Computed values

α-cristobalite SiO$_2$(101) surface with a single-silanol density of 4.9 nm⁻², HfCl4 adsorbed, A = 1.63 nm² per cell by transition-state theory on rev-vdW-DF2//r2SCAN+rVV10 (remark: not checked against measurements) → Arrhenius parameter E$_a$ of molecular desorption at 250 °C 0.83 eV, decadic logarithm of the molecular desorption rate constant in s⁻¹ at 150 °C 7.9, decadic logarithm of the molecular desorption rate constant in s⁻¹ at 250 °C 9.9, decadic logarithm of the molecular desorption rate constant in s⁻¹ at 350 °C 11.1, decadic logarithm of the molecular desorption rate constant in s⁻¹ at 450 °C 12.0